crystal; system; functional; remark; result
(Al, F) co-doped rutile TiO2 with 1 Al replacing Ti and 1 F replacing O in 8 formula units; lowest-energy arrangement considered, (101) film with in-plane lattice parameters fixed to those of RuO2, SG P1; r2SCAN+rVV10; "not checked against measurements; for one orientation of the dopants"; "mean bond length of Al 1.896 Å; shortest bond of Al 1.882 Å; effective coordination number of Al 6; largest displacement of Al from its ideal site 0.03 Å; mean bond length of Ti 1.936 Å; shortest bond of Ti 1.796 Å"
the 180° domain wall on (10-10) in wurtzite Al0.667Sc0.167Y0.167N; the zigzag inversion boundary IDB*, one random arrangement of 216 sites; r2SCAN+rVV10; -; "mean bond length of Al (inside a domain) 1.920 Å; mean bond length of Sc (inside a domain) 2.114 Å; mean bond length of Y (inside a domain) 2.251 Å; mean bond length of Al (at the wall) 1.913 Å; mean bond length of Sc (at the wall) 2.125 Å; mean bond length of Y (at the wall) 2.254 Å"
rutile TiO2 with 2 Al for Ti and 1 O vacancy in 8 formula units; lowest arrangement found, (101) film at 0% biaxial strain, space group Cm; r2SCAN+rVV10; not checked against measurements; "mean bond length of Al 1.873 Å; shortest bond of Al 1.781 Å; effective coordination number of Al 5.4; largest displacement of Al from its ideal site 0.29 Å; mean bond length of Ti 1.927 Å; shortest bond of Ti 1.750 Å"
the 180° domain wall on (11-20) in wurtzite AlN; the armchair inversion boundary, at -3% biaxial strain across the polar axis; r2SCAN+rVV10; -; "mean bond length of Al (inside a domain) 1.861 Å; mean bond length of Al (at the wall) 1.851 Å; mean bond length of Al (at the moving wall's transition state) 1.846 Å"
180° domain boundary on (11-20) in wurtzite Al0.917In0.083N; a-plane (armchair) inversion domain boundary, one random occupation of 240 lattice sites; r2SCAN+rVV10; -; "mean bond length of Al (inside a domain) 1.896 Å; mean bond length of In (inside a domain) 2.105 Å; mean bond length of Al (at the wall) 1.888 Å; mean bond length of In (at the wall) 2.102 Å"
180° domain boundary on (21-30) in wurtzite Al0.667Ga0.333N; IDB*-type boundary kinked every 2½ cells, advancing by displacement of its kinks, a single 216-site random arrangement; r2SCAN+rVV10; -; "mean bond length of Al (inside a domain) 1.891 Å; mean bond length of Ga (inside a domain) 1.942 Å; mean bond length of Al (at the wall) 1.885 Å; mean bond length of Ga (at the wall) 1.934 Å"
180° domain boundary on (10-10) in wurtzite Al0.704Sc0.296N; IDB* zigzag wall, one random alloy configuration, 216-site supercell; r2SCAN+rVV10; -; "mean bond length of Al (inside a domain) 1.908 Å; mean bond length of Sc (inside a domain) 2.074 Å; mean bond length of Al (at the wall) 1.901 Å; mean bond length of Sc (at the wall) 2.098 Å"
180° domain boundary on (21-30) in wurtzite Al0.833Y0.167N; IDB*-type boundary kinked every 2½ cells, advancing by displacement of its kinks, a single 216-site random arrangement; r2SCAN+rVV10; -; "mean bond length of Al (inside a domain) 1.913 Å; mean bond length of Y (inside a domain) 2.215 Å; mean bond length of Al (at the wall) 1.908 Å; mean bond length of Y (at the wall) 2.221 Å"
180° domain boundary on (21-30) in wurtzite Al0.417Ga0.583N; IDB*-type boundary kinked every 2½ cells, advancing by displacement of its kinks, a single 216-site random arrangement; r2SCAN+rVV10; -; "mean bond length of Al (inside a domain) 1.892 Å; mean bond length of Ga (inside a domain) 1.943 Å; mean bond length of Al (at the wall) 1.886 Å; mean bond length of Ga (at the wall) 1.936 Å"
180° domain boundary on (10-10) in wurtzite Al0.954B0.046N; IDB* zigzag wall, one random alloy configuration, 216-site supercell; r2SCAN+rVV10; -; "mean bond length of Al (inside a domain) 1.886 Å; mean bond length of B (inside a domain) 1.664 Å; mean bond length of Al (at the wall) 1.880 Å; mean bond length of B (at the wall) 1.655 Å"
rutile TiO2 with 1 Al for Ti and 1 F for O in 8 formula units; lowest arrangement found, (101) film clamped to the lattice of IrO2, space group P1; r2SCAN+rVV10; "not checked against measurements; for one orientation of the dopants"; "mean bond length of Al 1.899 Å; shortest bond of Al 1.883 Å; effective coordination number of Al 6; largest displacement of Al from its ideal site 0.03 Å; mean bond length of Ti 1.938 Å; shortest bond of Ti 1.794 Å"
(La, Al) co-substituted perovskite CaTiO3 (2 La on Ca sites and 2 Al on Ti sites per 8 formula units); SQS, no configurational averaging, zero stress, space group: P1; r2SCAN+rVV10; not checked against measurements; "mean bond length of Al 1.912 Å; shortest bond of Al 1.884 Å; effective coordination number of Al 6; largest displacement of Al from its ideal site 0.03 Å; largest displacement of O from its ideal site 0.49 Å"
180° domain boundary on (11-20) in wurtzite Al0.750Ga0.250N; a-plane (armchair) inversion domain boundary, one random occupation of 240 lattice sites; r2SCAN+rVV10; -; "mean bond length of Al (inside a domain) 1.891 Å; mean bond length of Ga (inside a domain) 1.940 Å; mean bond length of Al (at the wall) 1.884 Å; mean bond length of Ga (at the wall) 1.934 Å"
rutile cell of 12 TiO2 formula units with 4 Ti replaced with Al and 2 O atoms removed; one quasi-random cell, stress-free, space group Pm; r2SCAN+rVV10; not checked against measurements; "mean bond length of Al 1.851 Å; shortest bond of Al 1.794 Å; effective coordination number of Al 4.9; largest displacement of Al from its ideal site 0.35 Å; mean bond length of Ti 1.930 Å; shortest bond of Ti 1.761 Å"
(La, Al) co-substituted perovskite SrTiO3 (1 La on Sr sites and 1 Al on Ti sites per 4 formula units); epitaxial (111) film at a biaxial strain of +2%, most stable of the arrangements tested, P1 structure; r2SCAN+rVV10; "not checked against measurements; for one orientation of the dopants"; "mean bond length of Al 1.940 Å; shortest bond of Al 1.925 Å; effective coordination number of Al 6; largest displacement of Al from its ideal site 0.02 Å; largest displacement of O from its ideal site 0.32 Å"
180° domain boundary on (11-20) in wurtzite Al0.083Ga0.917N; a-plane (armchair) inversion domain boundary, one random occupation of 240 lattice sites; r2SCAN+rVV10; -; "mean bond length of Al (inside a domain) 1.892 Å; mean bond length of Ga (inside a domain) 1.944 Å; mean bond length of Al (at the wall) 1.885 Å; mean bond length of Ga (at the wall) 1.938 Å"